## MgYbS₂ [P4/mmm]
r2SCAN meta-GGA results
elastic shear modulus: 49 GPa
E-modulus: 120 GPa

## chalcopyrite-type LiPN₂
DFT (PBE) results
bulk modulus B_0: 135 GPa